Simulation summary

PET-OMat-S+D3(BJ) (machine-learned potential) predicts that neutral antisite sodium on the antimony sublattice in NaBa₃SbO₆ (space group R-3c, rhombohedral) (44-atom cell, from the pure elements) has a defect formation energy of 8.03 eV.
vdW-DF2 gives a (010) slab of PdAuBi₄ (space group P2₁/c, monoclinic) (10.2 Å film) a density of states within about 0.2 eV of the Fermi level of 0.457 states/eV per atom.
LDA gives a neutral Al-on-Ga antisite (next to 1 Al, 8 Ga and 3 Y) in YGa4Al (space group Pmma) (48-atom cell) a density of states within about 0.4 eV of the Fermi level of 0.365 states/eV per atom.
vdW-DF-cx gives the (110) surface of Zr8N2O3 (space group C2/m) (11.0 Å film) a calculated band gap of 0.00 eV.
GGA-PBEsol gives a neutral Zr vacancy in ZrGa2Al (space group I-4m2) (36-atom cell) a density of states within about 0.4 eV of the Fermi level of 0.343 states/eV per atom.
r²SCAN gives the (11-20) surface of Ru5Ni2 (space group R-3m) (6.6 Å film) a surface energy of 2.75 J/m2.
HSE06 gives gallium at the antimony position in NiAs-type CoSb (1 in 16) a substitution energy of 0.49 eV.
HSE12s predicts that Pb2Sn2TeS3 (space group P4/mmm) has a calculated band gap of 0.00 eV.
HSE06 gives Ga substituting for Ge (site 2 of 2) in Mo12PtGe3 (space group Pmmm) (1 in 6) a density of states within about 0.4 eV of the Fermi level of 0.404 states/eV per atom.
WC gives Pd₄SnPb (space group Pmn2₁, orthorhombic) (remark: doubtful: it includes the strain energy of another functional's geometry) an energy of mixing from Pd2Sn and Pd2Pb in the Pnma structure of 11.14 meV/atom.
GGA-PBEsol predicts that the (001) surface of Pt3Sn4 (space group C2/m) (16.2 Å film) has a surface energy of 0.94 J/m2.
rev-vdW-DF2 gives neutral antisite silicon on the gold sublattice in Y₂Ir₃AuSi₄ (space group C222, orthorhombic) (40-atom cell, from the pure elements) (remark: doubtful: it includes the strain energy of another functional's geometry) a defect formation energy of 0.36 eV.
LDA gives Au₄Mg₂SiGeS₆Se₂ (space group Cm, monoclinic) a hole mass (harmonic mean over directions) of 0.448 m_e.
PBEsol+D3 predicts that a (11-20) slab of InAlSb₂ (space group R3m, rhombohedral) (11.2 Å film) (remark: doubtful: it includes the strain energy of another functional's geometry) has a surface energy of 0.67 J/m2.
vdW-DF-cx gives indium at the germanium position in BaMgAgGe₂ (space group I-4m2, tetragonal) (1 in 18) a density of states within about 0.4 eV of the Fermi level of 0.291 states/eV per atom.
GGA-PBEsol gives Mo₂NbVSe₈ (space group Pmm2, orthorhombic) (remark: doubtful: it includes the strain energy of another functional's geometry) an energy of formation of -0.70 eV/atom.
r²SCAN gives a (11-20) slab of Mg₅Zn (space group P-6m2, hexagonal) (4.7 Å film) a mean distance to the nearest neighbour of 2.881 Å, a distance between the film's outermost nuclei of 3.133 Å and a shortest distance between two atoms of 2.614 Å.
PBE0 predicts that Sr₅SnS₆ (space group C2/m, monoclinic) has a calculated band gap of 3.49 eV.
HSE06 predicts that MgHg₂ZnTe₄ (space group Cm, monoclinic) has a calculated band gap of 0.82 eV.
GAM gives the (110) surface of Mg2SSe (space group I-42d) (10.2 Å film) an electron affinity of 3.14 eV.
As measured, NaCrSe2 (R-3m) has an ordered moment of 2.3 μB (for Cr, neutron diffraction). HSE06+SOC predicts that NaCrSe₂ (space group P-3m1, trigonal) has a calculated widest gap near the Fermi level of 1.303 eV, a calculated gap between filled and empty levels of 1.303 eV, a largest spin moment on one atom of 3.175 μB and a largest orbital moment on one atom, in size of 0.013 μB.
r²SCAN gives CdSn₅Se₆ (space group C2/m, monoclinic) (remark: doubtful: the gap is so narrow that the bands may be inverted) a mean electron mass of 0.21 m_e.
BLYP predicts that PdAu₂Zn₆ (space group C2/m, monoclinic) (remark: doubtful: it includes the strain energy of another functional's geometry) has an energy of formation of -0.15 eV/atom.
HSE06 gives neutral antisite scandium on the indium sublattice in Sc₂In₂GaN₅ (space group R-3m, rhombohedral) (30-atom cell) a mean outward shift of the defect site's first shell of neighbours of -0.036 Å and a largest shift of a host atom of 0.057 Å.